vdW-DF-cx run on delta′-niobium nitride, (112̄0) surface, 4.5 Å film (remark: doubtful: it includes the strain energy of another functional's geometry) finished: γ_surf = 3.13 J/m²
PBE+D3(BJ) run on 2H-gallium phosphide, (101̄0) surface, 13.5 Å film (remark: doubtful: it includes the strain energy of another functional's geometry) finished: γ_surf = 0.89 J/m²; vs expt.: GaP (F-43m): surface energy 1.5 J/m² (single crystal, (110) face, indentation bend fracture)
SCC-DFTB (tight binding) run on 4H hexagonal silver, (0001) surface, 16.4 Å film finished: γ_surf = 1.07 J/m²; vs expt.: Ag (Fm-3m): mean surface energy 1.14 J/m²
PET-OMAD-S (machine-learned potential) run on TiNbSi4 (space group F222), (110) surface, 6.2 Å film finished: γ_surf = 2.53 J/m²
PET-OMat-S+D3(BJ) (machine-learned potential) run on orthorhombic ordered Cd₀.₅Zn₀.₅Se (space group Pmc2₁), (010) surface, 7.2 Å film finished: γ_surf = 0.44 J/m²
PBE run on hexagonal iron monoantimonide (space group P6₃/mmc), (112̄0) surface, 4.0 Å film finished: γ_surf = 0.91 J/m²
LDA run on cuprostibite (dicopper antimonide), (001) surface, 6.1 Å film (remark: doubtful: it includes the strain energy of another functional's geometry) finished: γ_surf = 0.69 J/m²
PBEsol run on tetragonal HfVSi (space group P4/nmm), (100) surface, 9.1 Å film finished: γ_surf = 2.83 J/m²